{"formula": "InBi(101̄0) slab", "sg": "P6₃/mmc", "case": "14.4 Å film", "xc": "GGA-PBE", "remark": "doubtful: it includes the strain energy of another functional's geometry", "specific surface energy [J m⁻²]": 0.2}
{"formula": "CoNiAl2", "sg": "P4/mmm", "case": "(110) surface, 6.1 Å film", "xc": "SevenNet-0 (machine-learned potential)", "specific surface energy [J m⁻²]": 1.5}
{"formula": "α-cristobalite SiO₂(001) slab", "case": "7.1 Å film", "experiment": "SiO2 (amorphous): mean surface energy = 0.259 J/m² (296 K, heat of solution)", "xc": "GGA-PBE", "specific surface energy [J m⁻²]": 1.9}
{"formula": "beta-Si₃N₄(0001) slab", "case": "4.4 Å film", "experiment": "Si3N4 (phase not stated): mean surface energy = 1.8 J/m² (clean powder surface)", "xc": "SevenNet-l3i5+D3(BJ) (machine-learned potential)", "specific surface energy [J m⁻²]": 3.1}
{"formula": "ZnSb₂O₆(001) slab", "sg": "P4₂/mnm", "case": "18.7 Å film", "xc": "SevenNet-0 (machine-learned potential)", "specific surface energy [J m⁻²]": 1.7}
{"formula": "B2 AlRu(110) slab", "sg": "Pm3̄m", "case": "8.5 Å film", "xc": "GGA-PBEsol", "remark": "doubtful: it includes the strain energy of another functional's geometry", "specific surface energy [J m⁻²]": 2.5}
{"formula": "scrutinyite-type SnO₂(100) slab", "case": "9.5 Å film", "xc": "rigid-ion Morse (force field)", "specific surface energy [J m⁻²]": 2.6}
{"formula": "HfZr₂N₃(001) slab", "sg": "I4/mmm", "case": "6.9 Å film", "xc": "DFT-LDA", "remark": "doubtful: it includes the strain energy of another functional's geometry", "specific surface energy [J m⁻²]": 1.9}
{"formula": "MnSe₂(001) slab", "sg": "Pa3̄", "case": "11.6 Å film", "xc": "DFT-LDA", "remark": "not the ground state; doubtful: it includes the strain energy of another functional's geometry", "specific surface energy [J m⁻²]": 1.0}
{"formula": "AlGa₅N₆(101̄0) slab", "sg": "P31m", "case": "9.6 Å film", "xc": "PET-MAD-S 1.6 (machine-learned potential)", "specific surface energy [J m⁻²]": 1.9}
{"formula": "Nb₃Al₈(110) slab", "sg": "C2/m", "case": "10.6 Å film", "xc": "GGA-PBE", "specific surface energy [J m⁻²]": 1.8}
{"formula": "TaSi₂C₃(112̄0) slab", "sg": "P3m1", "case": "6.3 Å film", "xc": "PET-OMat-S (machine-learned potential)", "specific surface energy [J m⁻²]": 2.1}